crystal & symmetry & system & method & remark & result \\
\hline
niobium & Im-3m, cubic & vacancy-mediated silver diffusion, replacing niobium, with a niobium-site vacancy as its partner & optB86b-vdW on r2SCAN geometries & the same calculation in r2SCAN missed its lab check on differences between solutes & activation energy of diffusion with equilibrium vacancies 3.46 eV; activation energy of diffusion at a fixed vacancy concentration 0.65 eV \\
H-terminated Ge(110) (one H per top Ge atom) with 0.7 HF per nm² adsorbed & - & 1.36 nm² slab cell & r2SCAN+rVV10 & a rebuilt layer, which a real surface needn't reach; this method missed its lab check on level shifts & vacuum level shift relative to the unmodified surface, referenced to the electrostatic potential deep in the slab 0.43 eV \\
VN(001)/P4mm-PbTiO$_3$(001)/VN(001) capacitor under short-circuit boundary conditions & - & film of 16 cation layers with TiO$_2$ bottom and PbO top terminations, rocksalt VN electrodes matched to the film in-plane lattice, sharp interfaces, monodomain & RPBE on r2SCAN+rVV10 geometries & not checked against measurements; the electrode is strained by up to 5.3%; sensitive to spin; carriers spilled into the film in r2SCAN+rVV10, so barriers and fields reflect a pinned band edge, not the interface; electrons in the film probably pin an interface's barrier; sensitive to the k-mesh & ferroelectric modulation of the two-interface mean electron barrier (P↑ minus P↓) 0.17 eV \\
Si (Fd-3m) with V on 1.56% of the Si sites (7.7×10²⁰ cm⁻³) & - & periodic array of neutral dopants, at the undoped r2SCAN lattice, no spin-orbit coupling & HSE06 on r2SCAN geometries & not checked against measurements; its carriers are neither clearly free nor bound & v$_{VB}$/v$_{VB}$,0 after unfolding, at the one-hole-per-dopant energy 0.75; retained spectral weight of the unfolded valence band at the energy corresponding to one hole per dopant 71 %; fraction of valence-band states on V at the Fermi energy set by one hole per dopant 15 %; fraction of undoped valence-band states on the atom that the dopant replaces, at E$_F$ for one hole per dopant 1.6 % \\